Simulation summary

crystal, space group, system, theory, remark, result
amorphous form of In2O3, -, "O atom (bonded to 4 In; 3.05 Å from the defect) at an O vacancy (charge +2; the missing O was bonded to 3 In; nearest metals In at 2.5 Å, In at 2.9 Å, In at 3.2 Å, In at 3.6 Å and In at 3.8 Å)", DFT-r2SCAN, "not checked against measurements; a learned potential made the glass; includes a lasting rearrangement of the glass; without the cell's charged background, about 0.2 eV higher per unit of positive charge; with the core hole its sign may differ", initial-state O 1s binding-energy shift (relative to its element's mean in the defect-free film) 0.23 eV; initial-state O 1s binding-energy shift (relative to the same atom without the defect) 0.16 eV
a-In-Ga-O (cation ratio In:Ga = 2:1), -, "In atom (neighbours O at 2.09, 2.13, 2.15 and 2.15 Å; H at 1.83 Å; nearest metal Ga at 3.25 Å; 1.83 Å from the defect) at an O vacancy holding one H (charge +1; as H on metal; the missing O was bonded to 2 In and 1 Ga; nearest metals Ga at 1.9 Å, In at 2.0 Å, In at 2.1 Å, Ga at 3.4 Å and In at 3.6 Å)", LAK ΔSCF on r2SCAN geometries, "not checked against measurements; a learned potential made the glass; without the cell's charged background, about 0.2 eV higher per unit of positive charge", core-level In 3d binding-energy shift (relative to its element's mean in the defect-free film) 0.07 eV
zircon-type hafnium silicate, -, "silicon on the hafnium site, charge +2, spin 1, about C1 symmetry, nucleus: O with 1 Si at 1.64 Å and 2 Hf at 2.15 to 2.23 Å, 4.46 Å from the atom with the most spin", DFT-HSE06, "a lower, rearranged state exists", principal ¹⁷O hyperfine value (smallest in size) 0.03 MHz; principal ¹⁷O hyperfine value (middle in size) 0.27 MHz; principal ¹⁷O hyperfine value (largest in size) -27.1 MHz; core-polarization part of the isotropic ¹⁷O hyperfine coupling 7.53 MHz
MoO(acac) adsorbed on Mo(111), -, acac: acetylacetonate, rev-vdW-DF2, -, shortest bond from adsorbate Mo to surface Mo 2.51 Å; shortest bond from adsorbate C to surface Mo 2.30 Å; shortest bond from adsorbate O to surface Mo 2.01 Å; longest C-C bond length within the adsorbate 1.52 Å; longest Mo-O bond length within the adsorbate 2.16 Å; longest C-O bond length within the adsorbate 1.44 Å
clean tungsten (110) surface, -, "(cyclopentadienyl)tris(dimethylamido)hafnium adsorbed on a full inhibitor layer of butanethiol (bound by BuSH → C4H9* + S* + ½ H2; 2.7 per nm²), surface cell area 1.48 nm², p = 10 Pa", transition-state theory on optB88-vdW//r2SCAN+rVV10, not checked against measurements; with estimated vibrations, "log10 of the equilibrium fractional coverage by the intact molecule, ignoring reactions (250 °C) -5.2"
a-In-Zn-O (cation ratio In:Zn = 1:5), -, "O atom (bonded to 1 In and 3 Zn; 3.43 Å from the defect) at interstitial H (charge +1; as a hydroxyl; nearest metals Zn at 2.5 Å, Zn at 2.5 Å, Zn at 2.5 Å, Zn at 2.6 Å and Zn at 2.7 Å)", LAK on r2SCAN geometries, "such values missed their lab check; a learned potential made the glass; the sign means little, as η is near 1", quadrupole coupling C_Q of ¹⁷O 0.91 MHz
bond scission of adsorbed CH2NH that gives CH2* and NH* on Si-terminated MoSi2(112) with the tetragonal crystal structure, -, -, harmonic transition-state theory on RPBE//rev-vdW-DF2, the surface itself rearranges, "log10 of the forward rate constant in s⁻¹ (200 °C) -1.0; log10 of the forward rate constant in s⁻¹ (300 °C) 1.5; log10 of the forward rate constant in s⁻¹ (400 °C) 3.3; log10 of the backward rate constant in s⁻¹ (300 °C, per site at unit coverages) -2.9; log10 of the reaction probability per collision from the gas (300 °C) -6.8"
surface step Ta(CH3)* + H* → Ta* + CH4* over Si-terminated TaSi2(10-12), -, -, rev-vdW-DF2, this method puts whole depositions too far uphill, reaction energy (each species adsorbed separately) 0.64 eV
a-InGaZnO (In:Ga:Zn = 1:2:1), -, "Ga atom (bonded to 4 O; to 5 O without the defect; 2.09 Å from the defect) at an O vacancy (charge 0; the missing O was bonded to 1 In, 2 Ga and 1 Zn; nearest metals Ga at 1.6 Å, In at 1.7 Å, Ga at 2.1 Å, Zn at 2.5 Å and Zn at 3.6 Å)", LAK on r2SCAN geometries, such values missed their lab check; a learned potential made the glass, quadrupole coupling C_Q of ⁷¹Ga 23.3 MHz
low quartz (silica), -, interstitial fluorine atom, r2SCAN with HSE06 band edges, a lower state may be missing; the guest may have taken a host atom's site, highest stable charge 1 e
asymmetric Σ3 (552)/(112) tilt boundary about [1-10] in face-centred cubic iridium, -, -, RPBE, not checked against measurements, work of separation 4.25 J/m²
iridium monosilicide (IrSi), Pnma, "freestanding 0.83-nm-thick (100)-oriented thin film, [010] transport at 300 K, 9 atomic layers, two Si-terminated surfaces with an as-cut outer Si–Ir interlayer distance of 1.00 Å", PBEsol + non-self-consistent spin-orbit coupling on rescaled r2SCAN geometries, not checked against measurements, ballistic conductance per width 4.45 G₀/nm; ballistic conductance per cross-sectional area 0.416 ×10¹⁵ S/m²; ratio to the bulk's ballistic conductance per area 0.611; ratio to the bulk's conductivity (at the same constant relaxation time) 0.307
HfO2, Pca21, "vacancy of O, charge +1, spin 1/2, on the O site with 3 Hf at a mean 2.10 Å, about C1 symmetry, nucleus: O with 3 Hf at 2.05 to 2.14 Å, 3.24 Å from the atom with the most spin, mean of 2 alike", DFT-HSE06, the electron may be partly the host's own, isotropic ¹⁷O hyperfine coupling a -12.5 MHz; axial ¹⁷O hyperfine coupling b (A∥ = a + 2b) -3.63 MHz; quadrupole coupling eQVzz/h of ¹⁷O 1.22 MHz; field-gradient asymmetry η 0.68; net spin on the atom (in its Voronoi cell) 0.049 electrons; net s spin on the atom (in its PAW sphere) 0.001 electrons
Ru(C2H5)Cp(CO)2 adsorbed on Ru(0001) precovered with 10.1 O per nm², -, cell cross-section 1.59 nm^2, r2SCAN+rVV10//rev-vdW-DF2, the same calculation in rev-vdW-DF2 missed its lab check on clean surfaces, adsorption energy (negative if bound) -1.66 eV; change in adsorption energy from the clean surface (positive if weaker) 1.66 eV
splitting of chemisorbed SiH2N(CH3)2 into adsorbed SiHN(CH3)2 and a hydrogen adatom on Si-terminated NbSi2(10-12), -, -, r2SCAN+rVV10//rev-vdW-DF2, the same calculation in rev-vdW-DF2 missed its lab check, activation barrier from the adsorbed reactant 0.37 eV
surface step cyclo[CH2CH2CH2CH2CH2CH2]* → cyclo[CH2CH2CH2CH2CH2CH]* + H* on the Si-terminated C54-TiSi2(111) surface, -, -, RPBE//rev-vdW-DF2, not checked against measurements, reaction energy (each species adsorbed separately) 0.40 eV
(10-14) CoCl2 with one additional CoCl2 unit, -, "reaction Co(py)2* + 2 Cl* → CoCl2(py)2(g) (py = pyridine) at the added Co atom (originally bonded to 4 Cl), 1.49 nm^2 surface supercell", RPBE//r2SCAN+rVV10, not checked against measurements; its electronic state is in doubt, desorption energy of the etch product -0.15 eV
"the aqueous conversion of [Ge(C6H6O7)(OH)2(H2O)] (trigonal bipyramidal, singlet, ligand bound by 1 alcohol O and 1 carboxyl O, protonated at carboxyl O ×2) to [Ge(C6H7O7)(OH)3] (tetrahedral, singlet, ligand bound by 1 alcohol O, protonated at carboxyl O ×3)", -, "balanced by liquid water; ligand, in any protonation state: citrate", PBE0-D3(BJ)/SMD//B3LYP-D4 with no outer waters, not checked against measurements, standard Gibbs energy change at 25 °C 7.4 kJ/mol
bare anatase TiO2(101), -, "ordered monolayer of the carboxylic acid C7H6O2 (R-COOH → RCOO* + H*, R = phenyl, H* on a surface anion), 5.17 molecules per nm², 2 per cell", optB88-vdW on rev-vdW-DF2 geometries, "not checked against measurements; protons moved, so the layer isn't quite the equation's product", "reaction energy per molecule (from the uncoated surface and the gas, negative if favourable) -1.59 eV"
the aqueous cleavage of the Si-C bond of SiF3-CH3 (a cluster model of a low-k organosilicate) by acid hydrolysis with H3O⁺, -, "4 further explicit waters, etchant at 1 mol/L, associative path", PBE0-D3(BJ)/SMD//B3LYP-D4, "this method missed its lab check; the change with temperature is unreliable; probably too high, as the hydronium must stay beside the bond", "log10 of the Eyring rate per bond in s⁻¹ (80 °C, 1 mol/L of etchant) -13.2; log10 of the Eyring rate per bond in s⁻¹ (160 °C, 1 mol/L of etchant) -10.2"
wurtzite AlN with O on 12.5% of the anion sites and compensating vacancies on 4.17% of the cation sites, -, "stress-free, Al46N42O6 cell", DFT-PBEsol, -, static permittivity perpendicular to c (at fixed strain) 7.83; static permittivity along c (at fixed strain) 10.56
clean copper (111) surface, -, "reaction RuO4 → RuO3* + O* at a full inhibitor layer of acetylacetone (enol) (bound by Hacac → C5H7O2* + ½ H2; 2.7 per nm²), less one molecule per cell,, surface cell area 1.48 nm², p = 10 Pa", transition-state theory on r2SCAN+rVV10, not checked against measurements; with estimated vibrations, "Arrhenius activation energy of the reaction from the adsorbed state (250 °C) 0.69 eV; log10 of the prefactor of the reaction from the adsorbed state in s⁻¹ (250 °C) 13.2; log10 of the rate constant of the reaction from the adsorbed state in s⁻¹ (250 °C) 6.5; log10 of the reverse rate constant in s⁻¹ (250 °C) 11.4; log10 of the forward rate per site in s⁻¹, ignoring the reverse reaction (250 °C) 4.3"
Si interstitial in a-TaC, -, "initial guess: largest voids, structure relaxed, mean across sites", DFT-r2SCAN, a learned potential made the glass, Bader charge of Si (at rest) 0.90 e; Bader volume of Si (at rest) 11.4 Å³; magnetic moment of Si (at rest) 0.0 μB; distance from Si to its nearest atom (at rest) 1.92 Å
SrNi3Ge2, P63/mmc, -, DFT-PBEsol, not checked against measurements, Fermi surface area summed over both spins 24.0 Å⁻²; mean Fermi velocity 6.02 ×10⁵ m/s; density of states at the Fermi level 0.467 states/(eV atom)